Simulation summary

InGaZnO4 quenched into the amorphous state at 270 K ps⁻¹, O atom (bonded to 2 In, 1 Ga and 1 Zn; 2.64 Å from the defect) at interstitial H (charge +1; as a hydroxyl; nearest metals Zn at 2.6 Å, Ga at 2.7 Å, In at 2.7 Å, Zn at 2.7 Å and Zn at 2.8 Å)
functional: LAK on r2SCAN geometries
remark: such values missed their lab check; a learned potential made the glass; the sign means little, as η is near 1
¹⁷O quadrupole coupling C_Q (eQV_zz/h): 0.66 MHz

amorphous In-Ga-Zn-O (In:Ga:Zn = 1:3:2), O atom (bonded to 2 Ga and 1 Zn; 3.42 Å from the defect) at an O vacancy (charge +2; the missing O was bonded to 1 In, 1 Ga and 1 Zn; nearest metals In at 2.2 Å, Ga at 2.5 Å, Zn at 2.7 Å, Zn at 3.0 Å and Ga at 3.8 Å)
functional: HSE06 on r2SCAN geometries
remark: such values missed their lab check; a learned potential made the glass; includes a lasting rearrangement of the glass
¹⁷O quadrupole coupling C_Q (eQV_zz/h): 3.64 MHz